DFT results

| Crystal | Symmetry | Functional | Result |
|---|---|---|---|
| manganese tellurite | Pnma, orthorhombic | r²SCAN+U | crystallographic density Dx 5.83 g/cm3; energy relative to competing phases 38 meV per atom |
| β-NaFeO2-type magnesium tin nitride(120) surface | - | r²SCAN+rVV10 | surface energy σ 1.92 J/m2 |
| BaTh3As4 | R-3m, rhombohedral | r²SCAN | Allen-Dynes logarithmic average frequency ωln calculated with the r2SCAN functional 12.7 meV; λ⟨ω²⟩ (r2SCAN) 60 meV²; thermodynamic critical field μ₀H_c(T = 0 K) 0 mT |
| KPb4Se5 | I4/m, tetragonal | r²SCAN | root-mean-square band velocity at EF 3.18 10⁵ m/s |